Calculations on a nanosheet of ZrSnSe4 (C2/m) (N = 2 layers) with LDA yield a work function of 6.03 eV.